Simulation summary

When a Ni dopant on a Cd site in SnCdP2 chalcopyrite (doped with 10% nickel) is calculated with HSE06, the calculated gap between the highest occupied and lowest unoccupied levels is 0.477 eV. When a neutral Sb-on-In antisite defect in Al2In2AsSb3 (space group P-4m2) (periodic cell with 32 atoms) is calculated with HSE06, the calculated gap between the highest occupied and lowest unoccupied levels is 0.000 eV. When N substituting for O in H3OBr (space group R3m) (1 in 9) is calculated with CAM-B3LYP, the calculated gap between the highest occupied and lowest unoccupied levels is 4.393 eV and the total magnetic moment per cell is 1 Bohr magnetons. When a F dopant on a S site in MoWSSe3 (space group R3m) (1 out of 4) is calculated with HSE06+D3(BJ), the calculated gap between the highest occupied and lowest unoccupied levels is 0.000 eV. We ran AM05 on an Os dopant on a Ru site in Al2Ru (space group Fddd) (1 out of 8) and found that its calculated gap between the highest occupied and lowest unoccupied levels is 0.100 eV. When a Sb dopant on a P site in wurtzite InP (space group P6_3mc) (doped with 25% antimony) is calculated with PBEsol, the calculated gap between the highest occupied and lowest unoccupied levels is 0.000 eV. When a Ru dopant on a Cu site in delafossite InCuO2 (space group R-3m) (1 out of 7) is calculated with r2SCAN (remark: doubtful: the run may have ended in a false, metastable or unconverged electronic or spin state), the calculated gap between the highest occupied and lowest unoccupied levels is 0.000 eV. We ran MN15 on a neutral Rb vacancy (site 1 of 2) in RbSbS2 (space group P-1) (32-atom cell) and found that its calculated gap between the highest occupied and lowest unoccupied levels is 2.271 eV, its total magnetic moment per cell is 1 Bohr magnetons and its max. atomic spin moment ms is 0.229 Bohr magnetons. When a Li dopant on a Si site in X1-Lu2SiO5 (1 out of 4) is calculated with DD-r2SCANH, the calculated gap between the highest occupied and lowest unoccupied levels is 4.123 eV, the total magnetic moment per cell is 3 Bohr magnetons and the max. atomic spin moment ms is 0.737 Bohr magnetons. We ran CAM-B3LYP on a neutral vacant Cd site (site 5 of 7) in ZnCd7Se5Te3 (space group P3m1) (periodic cell with 48 atoms) and found that its calculated gap between the highest occupied and lowest unoccupied levels is 0.000 eV and its max. atomic spin moment ms is 0.125 Bohr magnetons. When W substituting for Cd in CdSiP2 (space group I-42d) (1 in 8) is calculated with HSE06, the calculated gap between the highest occupied and lowest unoccupied levels is 0.935 eV. We ran DD-r2SCANH on a Ca dopant on a K site in ScK2CsP2O8 (space group P-3m1) (1 out of 4) (remark: doubtful: the k-mesh, or the interpolation on it, may be too coarse) and found that its calculated gap between the highest occupied and lowest unoccupied levels is 0.633 eV. We ran LDA on CuF3 (space group P6_322) and found that its calculated gap between the highest occupied and lowest unoccupied levels is 0.000 eV. We ran RS-DDH on a Bi dopant on a Mg site in orthorhombic MgGeN2 (space group Pna2_1) (1 out of 8) and found that its calculated gap between the highest occupied and lowest unoccupied levels is 1.683 eV, its total magnetic moment per cell is 1 Bohr magnetons and its max. atomic spin moment ms is 0.352 Bohr magnetons. When a Fe dopant on an As site in CdAs2 (space group I4_122) (1 out of 16) is calculated with PBEsol, the calculated gap between the highest occupied and lowest unoccupied levels is 0.156 eV. When tetragonal spinel GeCu2O4 is calculated with BEEF-vdW, the calculated gap between the highest occupied and lowest unoccupied levels is 0.133 eV. We ran LDA on a Te dopant on a Sb site (site 3 of 4) in ordered GaAs0.375Sb0.625 (space group Amm2) (1 out of 10) and found that its calculated gap between the highest occupied and lowest unoccupied levels is 0.000 eV. We ran r2SCAN+rVV10 on Hg3CdSe3Te (space group R3m) and found that its calculated gap between the highest occupied and lowest unoccupied levels is 0.000 eV. When a N dopant on an O site (site 1 of 3) in FeSeO4 (space group Pmn2_1) (doped with 6.25% nitrogen) is calculated with HSE06 (remark: not the ground state), the calculated gap between the highest occupied and lowest unoccupied levels is 1.540 eV, the total magnetic moment per cell is 17 Bohr magnetons and the max. atomic spin moment ms is 4.108 Bohr magnetons. We ran HSE06 on a neutral Si vacancy (site 4 of 9) in Sn7Si9 (space group Cm) (48-atom cell) (remark: doubtful: the moment doesn't fit the electron count, so bands are partly filled on this k-mesh) and found that its calculated gap between the highest occupied and lowest unoccupied levels is 0.000 eV, its total magnetic moment per cell is 1 Bohr magnetons and its max. atomic spin moment ms is 0.118 Bohr magnetons. We ran LDA on an Ag dopant on a Cd site (site 3 of 3) in HgCdSeTe (space group Cm) (doped with 16.7% silver) and found that its calculated gap between the highest occupied and lowest unoccupied levels is 0.000 eV. We ran HSE06 on double perovskite NbAlSr2O6 and found that its calculated gap between the highest occupied and lowest unoccupied levels is 4.583 eV. We ran HSE06 on neutral interstitial vanadium in VGeO4 (space group I-4) (periodic cell with 30 atoms) and found that its calculated gap between the highest occupied and lowest unoccupied levels is 0.838 eV, its total magnetic moment per cell is 10 Bohr magnetons and its max. atomic spin moment ms is 2.382 Bohr magnetons. We ran sX-LDA on a neutral Ga-on-P antisite defect (site 1 of 3) in AlGaPSb (space group P3m1) (periodic cell with 48 atoms) (remark: doubtful: the moment doesn't fit the electron count, so bands are partly filled on this k-mesh) and found that its calculated gap between the highest occupied and lowest unoccupied levels is 0.000 eV, its total magnetic moment per cell is 1 Bohr magnetons and its max. atomic spin moment ms is 0.194 Bohr magnetons. When a P dopant on a Te site in chalcopyrite InAgTe2 (1 out of 16) is calculated with PBEsol, the calculated gap between the highest occupied and lowest unoccupied levels is 0.000 eV. We ran MS-B86bl on a neutral interstitial Li atom in AlGa5PSb5 (space group P1) (periodic cell with 24 atoms) and found that its calculated gap between the highest occupied and lowest unoccupied levels is 0.000 eV. When a neutral interstitial H atom in PbScIO6 (space group P312) (periodic cell with 27 atoms) is calculated with HSE06, the calculated gap between the highest occupied and lowest unoccupied levels is 1.460 eV, the total magnetic moment per cell is 1 Bohr magnetons and the max. atomic spin moment ms is 0.200 Bohr magnetons. When a neutral interstitial Cu atom in NaO (space group P6_3/mmc) (periodic cell with 32 atoms) is calculated with DD-r2SCANH, the calculated gap between the highest occupied and lowest unoccupied levels is 3.704 eV, the total magnetic moment per cell is 1 Bohr magnetons and the max. atomic spin moment ms is 0.472 Bohr magnetons. When a neutral vacant As site (site 1 of 7) in Al5In3PAs7 (space group R3m) (periodic cell with 48 atoms) is calculated with HSE06, the calculated gap between the highest occupied and lowest unoccupied levels is 0.000 eV and the max. atomic spin moment ms is 0.086 Bohr magnetons. We ran PBEsol on a neutral vacant O site in NiK3O2 (space group P4_12_12) (periodic cell with 24 atoms) and found that its calculated gap between the highest occupied and lowest unoccupied levels is 0.000 eV. When a neutral vacant O site (site 1 of 4) in WLuO4Cl (space group P-1) (periodic cell with 28 atoms) is calculated with HSE06, the calculated gap between the highest occupied and lowest unoccupied levels is 2.487 eV. When a neutral vacant Al site (next to 3 As and 1 Sb) in Al2Ga4As3Sb3 (space group P3m1) (periodic cell with 36 atoms) is calculated with HSE12s (remark: doubtful: the moment doesn't fit the electron count, so bands are partly filled on this k-mesh), the calculated gap between the highest occupied and lowest unoccupied levels is 0.000 eV, the total magnetic moment per cell is 2 Bohr magnetons and the max. atomic spin moment ms is 0.235 Bohr magnetons.